DFT results

Formula; Symmetry; System; Functional; NH3 adsorption energy ΔE_ads in the molecular state from r2SCAN [eV]
EuMn2AsN; Cmcm; (112) surface; DFT-r2SCAN; -0.58